crystal, system, theory, remark, isotropic component of the aluminum-27 hyperfine interaction [MHz], ²⁷Al dipolar hyperfine coupling b (A∥ = a_iso + 2b) [MHz]
corundum (aluminium oxide), "Y incorporated on the Al sublattice neighboring an O-site vacancy, charge +1, spin 1/2, about C1 symmetry, nucleus: Al with 5 O at 1.75 to 1.97 Å, 3.83 Å from the atom with the most spin", r2SCAN on HSE06 geometries, the isotropic part lacks core polarization, 24.4, 4.80
aluminium nitride (AlN), "S incorporated on the N sublattice neighboring Si incorporated on the Al sublattice, charge +1, spin 1/2, about Cs symmetry, nucleus: Al with 4 N at 1.88 to 1.91 Å, 3.17 Å from the atom with the most spin, mean of 2 alike", DD-PBE0 on HSE06 geometries, the isotropic part lacks core polarization, 19.1, 1.41